YMgGaS₄ (Imma, no. 74) by r2SCAN meta-GGA → hole mass along the a-axis 0.85 m0, effective mass of holes in the c direction 1.1 m0, hole mass along the b-axis 1.4 m0
FeSb2F12 (P-1) by r2SCAN+U+rVV10 → hole mass along the a-axis 14 m0
Na₂PmDyTe₄ (P2/m, no. 10) by r2SCAN+rVV10 → hole mass along the a-axis 0.39 m0, hole mass along the b-axis 0.40 m0, hole effective mass perpendicular to the ab plane 2.1 m0
C₅H₅N₉ (P1̄, no. 2) by r2SCAN+rVV10 → effective mass of holes at an angle of 25° to [111] 4.8 m0, hole effective mass m_h* at 28° from the b* axis 14 m0, effective mass of holes at an angle of 17° to [101̄] 25 m0
Cs2Hg6S7 (P42nm) by r2SCAN+rVV10 → ab-plane hole mass 3.6 m0, effective mass of holes in the c direction 0.34 m0
P₄N₄F₈ (P2₁/c, no. 14) by r2SCAN+rVV10 → hole mass 19° off the ab-plane normal 1.9 m0
Sr2Co(CO3)F5 (P21/c) by r2SCAN+U → hole mass along the a-axis 2.7 m0
Sr₄PtZr₃O₁₂ (P1̄, no. 2) by r2SCAN meta-GGA → effective mass of holes at an angle of 11° to [110] 1.6 m0, effective mass of holes at an angle of 11° to [11̄0] 1.6 m0
Sr2Ca2Mn3TiO12 (Pm) by r2SCAN+U → hole mass along the a-axis 1.4 m0, hole mass along the b-axis 2.7 m0, effective mass of holes in the c direction 5.8 m0
K₃Bi₂ScTe₆ (C2/m, no. 12) by r2SCAN+rVV10 → hole mass along the b-axis 0.49 m0, hole mass along the a-axis 0.51 m0, hole effective mass perpendicular to the ab plane 14 m0
AgCoScCl₆ (P3̄1c, no. 163) by r2SCAN+U → ab-plane hole mass 3.4 m0, effective mass of holes in the c direction 2.2 m0
Rb₃(CO₃)F (R3̄c, no. 167) by r2SCAN meta-GGA → ab-plane hole mass 8.8 m0, effective mass of holes in the c direction 28 m0